Relaxed structures from a DFT study of Ge on In's site at the P core of the 30° Shockley partial in InP (F-43m)

They can include metastable forms and reference structures, such as a clean host or a free molecule. Learned potentials proposed many of the starting structures, and made any amorphous part.

The defect in the dipole's cell (GeIn287P288, charge +1), relaxed in r2SCAN:
576
Lattice="22.3452 -20.4671 0.9988 21.172 20.4671 -0.9253 0 0 16.707" pbc="T T T"
P 12.996 9.769 -0.406
In 27.548 7.215 -0.254
P 27.512 9.775 -0.253
In 15.427 10.621 -0.275
In 29.908 10.638 -0.333
P 17.892 6.384 -0.229
P 25.141 6.371 -0.195
In 20.314 7.225 -0.192
P 20.284 9.781 -0.205
In 22.698 10.628 -0.2
P 15.462 13.184 -0.247
P 22.702 13.188 -0.158
In 17.886 14.037 -0.169
In 25.107 14.037 -0.191
In 25.218 3.815 -0.137
P 17.963 16.596 -0.073
P 25.137 16.603 -0.108
In 15.828 0.435 0.012
In 22.939 0.41 0.019
In 20.384 17.467 -0.049
P 13.469 -0.485 0.107
In 27.999 -2.982 0.233
In 13.55 -3.042 0.284
P 30.531 -7.235 0.39
P 32.977 -3.744 0.369
In 11.17 -6.551 0.483
In 32.95 -6.323 0.484
P 11.211 -4.021 0.493
P 8.737 -7.282 0.636
In 6.354 -3.009 0.722
P 6.457 -0.394 0.774
In 35.417 -2.927 0.852
In 4.066 0.495 0.961
P 42.967 -0.442 1.11
In 40.569 0.424 1.175
P 4.393 3.014 1.244
P 35.625 -0.395 1.285
In 6.847 3.789 1.308
P 6.929 6.349 1.402
In 35.925 3.887 1.521
P 9.937 -0.619 1.636
P 35.966 6.44 1.561
In 9.359 7.194 1.615
P 11.891 2.917 1.724
P 33.52 3.128 1.692
In 31.144 7.287 1.706
P 31.128 9.836 1.739
In 11.794 10.668 1.663
In 14.31 3.828 1.84
P 14.24 6.38 1.761
P 28.761 6.386 1.829
In 16.669 7.227 1.849
P 16.652 9.784 1.824
In 26.309 10.624 1.842
P 19.179 2.973 1.949
In 28.826 3.824 1.888
P 21.523 6.373 1.902
In 23.935 7.22 1.893
P 23.902 9.778 1.885
In 19.073 10.631 1.881
P 19.092 13.19 1.922
P 26.3 13.185 1.883
In 21.505 14.043 1.94
P 31.267 -0.454 1.979
P 26.426 2.967 1.956
In 21.596 3.818 1.965
P 21.57 16.603 2.033
In 23.978 17.467 2.01
P 24.174 -0.445 2.105
In 12.23 0.411 2.131
In 19.332 0.423 2.12
In 26.576 0.412 2.069
P 16.922 -0.429 2.163
P 19.528 -17.483 2.301
In 21.93 -16.616 2.255
P 22.002 -14.06 2.337
In 24.413 -13.205 2.342
In 21.996 -6.393 2.336
P 21.929 -3.838 2.258
In 17.099 -2.982 2.291
In 24.344 -2.996 2.266
In 33.512 0.66 2.336
In 17.197 -13.193 2.4
P 17.2 -10.638 2.428
P 24.444 -10.649 2.37
In 19.608 -9.794 2.375
In 26.867 -9.813 2.414
P 26.859 -7.255 2.382
P 19.583 -7.238 2.355
In 14.751 -6.405 2.445
P 14.702 -3.845 2.402
P 29.235 -3.842 2.354
In 31.654 -2.951 2.394
In 29.28 -6.398 2.458
In 9.944 -3.099 2.486
P 31.727 -10.699 2.557
In 12.37 -9.811 2.567
P 12.349 -7.255 2.607
P 34.163 -7.225 2.599
In 7.522 -6.428 2.722
In 36.598 -6.401 2.829
P 7.54 -3.862 2.783
In 7.824 0.451 2.829
P 36.66 -3.842 2.922
In 39.106 -3.009 3.023
P 3.027 -0.438 3.085
P 39.377 -0.461 3.245
In 0.617 0.432 3.155
In 36.984 0.375 3.355
P 8.138 2.939 3.383
P 37.099 2.96 3.573
P 10.586 6.312 3.727
In 34.77 7.273 3.666
In 10.601 3.735 3.752
In 32.378 3.988 3.808
P 32.342 6.518 3.8
In 13.005 7.218 3.834
P 13.007 9.788 3.771
In 29.919 10.665 3.835
P 17.886 6.373 3.949
In 27.555 7.236 3.918
P 27.521 9.795 3.922
In 15.433 10.639 3.902
P 15.458 13.201 3.93
P 15.524 2.969 3.965
P 30.035 2.968 3.964
In 17.955 3.817 4.023
In 25.217 3.819 4.036
P 25.15 6.378 3.978
In 20.308 7.22 3.985
P 20.285 9.778 3.97
In 22.699 10.629 3.977
P 22.712 13.191 4.018
In 17.883 14.043 4.013
In 25.118 14.047 3.987
In 30.123 0.387 4.106
P 22.813 2.967 4.06
P 17.95 16.6 4.116
P 25.184 16.612 4.072
In 20.369 17.465 4.133
P 27.732 -0.454 4.195
P 20.572 -0.439 4.194
In 15.652 0.424 4.223
In 22.971 0.415 4.182
P 23.133 -17.477 4.337
In 20.719 -2.99 4.34
In 18.316 -16.628 4.399
In 25.541 -16.604 4.351
P 25.629 -14.053 4.431
In 20.793 -13.207 4.432
P 23.208 -7.243 4.432
In 18.377 -6.395 4.445
P 25.566 -3.851 4.374
P 18.314 -3.84 4.372
In 27.985 -2.996 4.417
P 13.206 -0.437 4.353
P 18.387 -14.065 4.475
In 28.058 -13.227 4.49
P 28.097 -10.664 4.508
P 20.812 -10.648 4.462
In 15.999 -9.799 4.526
In 23.225 -9.799 4.455
P 15.972 -7.245 4.517
In 25.63 -6.406 4.459
P 32.993 -3.731 4.543
In 13.471 -2.988 4.471
P 13.597 -10.648 4.622
In 30.521 -9.8 4.625
P 30.536 -7.229 4.565
In 11.108 -6.355 4.674
In 32.955 -6.314 4.658
P 11.049 -3.757 4.691
P 8.724 -7.242 4.802
In 6.421 -2.999 4.927
In 35.46 -2.969 5.023
P 6.736 -0.438 5.013
In 4.292 0.437 5.149
In 33.598 0.653 5.135
P 42.913 -0.442 5.29
In 40.513 0.427 5.371
P 4.445 2.988 5.415
P 35.847 -0.471 5.488
In 6.878 3.826 5.472
P 6.936 6.382 5.583
In 35.952 3.897 5.679
P 35.975 6.448 5.742
In 9.367 7.213 5.785
In 11.798 10.68 5.838
P 11.843 2.89 5.923
P 33.565 3.106 5.864
P 14.232 6.363 5.943
In 31.135 7.304 5.904
P 31.121 9.852 5.918
In 14.278 3.801 6.029
In 28.813 3.831 6.03
P 28.754 6.393 6.001
In 16.662 7.22 6.025
P 16.651 9.779 5.997
In 26.308 10.62 6.02
P 19.19 2.974 6.122
P 26.417 2.968 6.129
In 21.604 3.819 6.141
P 21.526 6.374 6.077
In 23.939 7.218 6.066
P 23.901 9.776 6.061
In 19.073 10.627 6.057
P 19.095 13.186 6.095
P 26.296 13.177 6.066
In 21.508 14.043 6.112
P 31.472 -0.382 6.181
P 21.576 16.603 6.201
In 23.982 17.477 6.171
P 16.964 -0.437 6.265
P 24.145 -0.449 6.295
In 19.362 0.424 6.258
In 26.537 0.413 6.269
In 21.922 -16.616 6.432
P 21.924 -3.84 6.443
In 17.1 -2.989 6.447
In 24.339 -2.999 6.448
P 19.516 -17.481 6.476
P 22.002 -14.058 6.512
In 24.413 -13.196 6.519
P 24.448 -10.641 6.545
P 19.581 -7.236 6.539
In 21.994 -6.394 6.518
P 14.706 -3.856 6.529
P 29.262 -3.818 6.527
In 17.205 -13.188 6.576
P 17.202 -10.633 6.611
In 19.61 -9.792 6.556
In 26.873 -9.805 6.589
P 26.871 -7.244 6.556
In 14.755 -6.412 6.603
In 29.293 -6.38 6.632
In 31.684 -2.906 6.568
In 12.101 0.406 6.554
P 31.732 -10.683 6.733
In 12.37 -9.822 6.704
P 12.354 -7.27 6.699
P 34.165 -7.216 6.776
In 7.521 -6.445 6.917
In 9.922 -3.096 6.925
In 36.599 -6.398 7.019
P 7.523 -3.893 7.018
P 36.653 -3.842 7.13
In 39.093 -2.991 7.211
P 3.025 -0.427 7.209
In 0.623 0.437 7.288
In 7.682 0.45 7.272
P 39.332 -0.44 7.465
In 36.933 0.453 7.607
P 8.092 2.969 7.581
P 9.934 -0.623 7.756
P 37.102 3.01 7.762
In 34.758 7.283 7.842
In 10.565 3.754 7.938
P 10.579 6.329 7.904
P 13.009 9.795 7.947
In 32.364 3.904 7.954
P 32.35 6.46 7.961
In 13.002 7.225 8.008
In 29.903 10.651 8.02
P 15.558 2.978 8.136
P 29.998 3 8.128
P 17.897 6.39 8.124
In 27.548 7.218 8.1
P 20.286 9.783 8.148
P 27.511 9.778 8.101
In 15.439 10.636 8.079
P 15.47 13.196 8.107
In 30.178 0.452 8.21
P 22.811 2.965 8.241
In 17.974 3.839 8.193
In 25.219 3.816 8.217
P 25.142 6.373 8.158
In 20.317 7.228 8.161
In 22.699 10.628 8.154
P 22.7 13.186 8.197
In 17.894 14.045 8.186
In 25.103 14.036 8.163
P 27.784 -0.438 8.341
P 17.972 16.603 8.282
P 25.133 16.594 8.253
In 20.394 17.471 8.307
P 20.532 -0.433 8.384
In 15.865 0.445 8.374
In 22.94 0.411 8.371
P 23.14 -17.474 8.504
In 25.555 -16.606 8.501
P 25.579 -3.845 8.548
In 20.702 -2.985 8.517
P 13.527 -0.479 8.475
In 18.331 -16.619 8.583
P 25.633 -14.053 8.599
In 20.8 -13.205 8.61
P 20.82 -10.647 8.638
In 23.233 -9.797 8.634
P 23.217 -7.241 8.608
In 18.363 -6.39 8.624
In 25.639 -6.402 8.635
P 18.293 -3.832 8.551
In 13.55 -3.034 8.643
In 27.999 -2.983 8.586
P 18.394 -14.058 8.654
In 28.06 -13.216 8.667
P 28.096 -10.655 8.689
In 15.983 -9.795 8.704
P 15.953 -7.236 8.697
P 30.532 -7.226 8.743
P 32.979 -3.739 8.721
P 13.571 -10.624 8.801
In 30.52 -9.797 8.801
In 11.174 -6.567 8.842
In 32.952 -6.317 8.836
P 11.226 -4.049 8.851
P 8.731 -7.267 8.989
In 6.345 -3 9.118
In 35.42 -2.924 9.203
P 6.412 -0.436 9.306
In 4.073 0.478 9.369
P 42.988 -0.439 9.47
In 40.585 0.425 9.529
P 35.627 -0.392 9.634
P 4.407 3.012 9.6
In 6.853 3.843 9.65
P 6.926 6.393 9.774
In 35.926 3.887 9.872
P 35.967 6.44 9.913
P 9.997 -0.636 9.998
P 33.521 3.129 10.043
In 9.362 7.217 9.963
In 11.798 10.679 10.016
P 11.899 2.929 10.062
P 14.249 6.389 10.112
In 31.144 7.285 10.057
P 31.129 9.834 10.086
In 14.311 3.836 10.189
In 28.826 3.823 10.241
P 28.761 6.386 10.181
In 16.676 7.234 10.202
In 23.938 7.223 10.247
P 16.657 9.79 10.178
P 23.905 9.782 10.239
In 19.078 10.636 10.236
In 26.312 10.628 10.197
P 26.307 13.19 10.237
P 31.267 -0.453 10.331
P 19.184 2.976 10.302
P 26.426 2.967 10.309
In 21.599 3.821 10.319
P 21.525 6.377 10.257
P 19.096 13.194 10.277
In 21.51 14.047 10.295
In 26.576 0.412 10.422
P 21.576 16.607 10.393
In 23.984 17.474 10.367
P 16.947 -0.427 10.525
P 24.174 -0.445 10.458
In 12.264 0.421 10.478
In 19.35 0.427 10.479
In 21.934 -16.617 10.605
P 21.928 -3.838 10.61
In 17.105 -2.981 10.646
In 24.344 -2.997 10.619
P 19.532 -17.482 10.654
P 22.007 -14.06 10.69
In 24.42 -13.206 10.694
P 24.447 -10.65 10.725
In 19.609 -9.793 10.726
P 26.861 -7.257 10.739
P 19.584 -7.237 10.707
In 21.996 -6.393 10.688
P 29.235 -3.841 10.708
In 31.655 -2.951 10.747
In 33.512 0.661 10.686
In 17.198 -13.193 10.751
P 17.201 -10.637 10.779
In 26.871 -9.816 10.775
In 14.753 -6.406 10.799
In 29.281 -6.398 10.813
P 14.709 -3.847 10.756
In 9.971 -3.1 10.836
P 31.73 -10.68 10.912
In 12.373 -9.818 10.923
P 12.355 -7.264 10.966
P 34.166 -7.215 10.953
In 7.529 -6.418 11.089
In 36.6 -6.395 11.182
P 7.561 -3.852 11.166
In 7.883 0.45 11.218
P 36.661 -3.837 11.275
In 39.107 -3.006 11.375
P 3.022 -0.434 11.492
In 0.614 0.435 11.534
P 39.376 -0.458 11.593
In 36.983 0.376 11.705
P 8.143 2.949 11.725
P 37.098 2.961 11.926
In 34.771 7.27 12.02
In 10.6 3.749 12.079
P 10.588 6.322 12.074
P 13.008 9.792 12.124
In 32.378 3.986 12.16
P 32.342 6.517 12.15
In 13.007 7.223 12.181
In 29.925 10.651 12.186
P 15.527 2.972 12.315
P 30.035 2.967 12.317
P 17.889 6.376 12.304
P 25.15 6.377 12.332
In 20.311 7.224 12.34
In 27.555 7.233 12.271
P 20.289 9.783 12.325
P 27.523 9.792 12.275
In 15.434 10.641 12.255
In 22.704 10.636 12.331
P 15.457 13.202 12.284
In 25.131 14.059 12.339
P 22.814 2.967 12.415
In 17.958 3.82 12.375
In 25.218 3.819 12.39
P 22.722 13.2 12.372
In 17.881 14.043 12.367
P 25.205 16.633 12.429
P 27.733 -0.454 12.549
In 22.976 0.415 12.538
In 30.124 0.386 12.459
P 17.945 16.6 12.471
In 20.362 17.465 12.485
P 20.579 -0.439 12.556
In 15.672 0.429 12.577
P 23.129 -17.474 12.692
In 18.315 -16.627 12.75
In 25.538 -16.603 12.686
P 25.566 -3.85 12.728
P 18.319 -3.841 12.727
In 20.723 -2.99 12.694
P 13.227 -0.438 12.7
P 18.387 -14.064 12.827
P 25.629 -14.053 12.789
In 20.792 -13.207 12.781
P 20.812 -10.648 12.814
In 23.225 -9.798 12.807
P 23.208 -7.242 12.785
In 18.38 -6.396 12.799
In 25.63 -6.406 12.813
In 13.484 -2.989 12.825
In 27.985 -2.996 12.771
In 28.06 -13.231 12.867
P 28.097 -10.667 12.877
In 16.001 -9.801 12.879
P 15.976 -7.247 12.87
P 30.535 -7.229 12.922
P 32.992 -3.731 12.897
P 13.599 -10.651 12.979
In 30.52 -9.801 12.984
In 11.117 -6.36 13.03
In 32.954 -6.314 13.013
P 11.061 -3.759 13.048
P 8.737 -7.258 13.154
In 6.45 -2.984 13.315
In 35.458 -2.969 13.376
In 33.597 0.653 13.485
P 6.829 -0.374 13.551
P 42.887 -0.442 13.649
In 4.308 0.445 13.551
In 40.493 0.43 13.727
P 35.845 -0.471 13.839
P 4.424 2.992 13.766
In 6.865 3.764 13.809
In 35.951 3.896 14.032
P 6.941 6.328 13.955
P 35.975 6.446 14.096
In 9.361 7.194 14.137
P 33.564 3.105 14.217
In 11.793 10.669 14.193
P 11.836 2.904 14.26
P 14.227 6.361 14.294
In 31.138 7.297 14.257
P 31.126 9.844 14.271
In 14.285 3.803 14.378
In 28.814 3.829 14.384
P 21.525 6.373 14.431
P 28.756 6.391 14.355
In 16.659 7.218 14.379
In 23.937 7.216 14.42
P 16.648 9.777 14.351
P 23.899 9.774 14.415
In 19.071 10.625 14.411
In 26.307 10.612 14.373
P 19.093 13.183 14.448
P 26.294 13.171 14.418
P 31.472 -0.383 14.534
P 19.188 2.973 14.476
P 26.417 2.968 14.483
In 21.603 3.818 14.495
In 21.506 14.04 14.464
In 23.972 17.468 14.52
P 16.962 -0.439 14.627
In 19.361 0.424 14.617
In 26.539 0.413 14.623
P 21.569 16.6 14.553
P 24.147 -0.449 14.651
P 19.51 -17.479 14.831
In 21.915 -16.611 14.783
P 21.925 -3.84 14.798
In 17.107 -2.991 14.802
In 24.34 -2.999 14.802
P 21.996 -14.055 14.866
In 17.204 -13.189 14.929
In 24.406 -13.194 14.869
P 24.445 -10.639 14.899
In 19.61 -9.793 14.909
In 26.87 -9.803 14.949
P 19.582 -7.237 14.893
P 26.869 -7.243 14.913
In 21.994 -6.395 14.871
P 14.712 -3.859 14.884
P 29.261 -3.819 14.882
In 31.683 -2.907 14.923
In 12.102 0.432 14.865
P 17.202 -10.634 14.965
In 14.761 -6.416 14.957
In 29.292 -6.381 14.989
P 31.728 -10.7 15.09
In 12.373 -9.823 15.06
P 12.359 -7.269 15.058
P 34.16 -7.225 15.131
In 7.527 -6.49 15.267
In 9.908 -3.101 15.261
In 36.594 -6.404 15.373
P 7.535 -3.937 15.37
P 36.647 -3.846 15.483
In 39.084 -2.994 15.565
P 2.99 -0.435 15.555
In 0.593 0.443 15.639
Ge 7.726 0.403 15.676
P 39.317 -0.442 15.819
P 8.058 2.776 15.916
In 36.922 0.453 15.961
P 9.836 -0.581 16.102
P 37.098 3.009 16.117
In 34.759 7.282 16.197
In 10.564 3.691 16.302
In 32.364 3.903 16.309
P 10.551 6.275 16.258
P 32.35 6.459 16.318
In 12.983 7.194 16.362
P 15.549 2.972 16.489
P 29.998 3 16.483
In 17.968 3.833 16.546
In 30.179 0.452 16.564
P 22.81 2.964 16.595
P 20.531 -0.435 16.74
P 27.785 -0.437 16.695
P 23.132 -17.471 16.858
In 18.326 -16.618 16.938
In 25.542 -16.596 16.852
P 18.294 -3.834 16.908
P 25.579 -3.842 16.903
In 20.704 -2.987 16.872
P 18.39 -14.058 17.008
P 25.625 -14.048 16.952
In 20.795 -13.204 16.964
In 28.058 -13.232 17.018
P 28.095 -10.669 17.042
P 20.817 -10.646 16.993
In 23.229 -9.796 16.987
P 23.216 -7.241 16.962
In 18.365 -6.391 16.979
In 25.636 -6.399 16.988
In 15.984 -9.796 17.059
P 15.955 -7.238 17.053
P 13.572 -10.625 17.157
In 30.518 -9.807 17.156
